Simulation summary

Formula & Case & Method & Remark & Charge transition level ε(+1/0) relative to the VBM at -2% biaxial strain in the (001) plane, most favorable defect orientation [eV] & Charge transition level ε(+1/0) relative to the VBM at +2% biaxial strain in the (001) plane, most favorable defect orientation [eV] & Defect level E(+1/0) − E$_{v}$ in the most stable orientation, uniaxially stressed along [110] to -1% strain [eV] & Defect level E(+1/0) − E$_{v}$ in the most stable orientation, uniaxially stressed along [110] to +1% strain [eV] \\
\hline
Si & substitutional technetium, in its lowest form at each charge & hybrid DFT (HSE06) & a charge isn't stable at this strain & -0.128 & -0.124 & -0.062 & -0.009 \\